an Ag3Au4(110) slab (Immm) (11.7 Å thick film) was studied in PET-OMAD-S (machine-learned potential), where its surface energy equals 0.98 J/m².

Within HSE06, a neutral Sb vacancy in Ti4N2PSb (P-6m2) (32-atom cell) is found to have a density of states within about 0.4 eV of the Fermi level of 0.401 states/eV per atom.